Computed values

crystal  case  functional  remark  Al 2p3/2 chemical shift referenced to the substrate's own Al 2p3/2 line [eV]
clean (110)-oriented RuAl surface  surface Al atom (bonded to 6 Ru and Al, and to O of the adsorbate; 0.2 Å above the adsorbate-free surface's top heavy atom) beside reacted RuO4 (split into O2Ru (on Al and Ru) and 2 × O (on Al and Ru)), adsorbed at an areal density of 1.00/nm²  RPBE ΔSCF on r2SCAN+rVV10 geometries  its lab check passed, but had no case like this; other products may be lower  0.47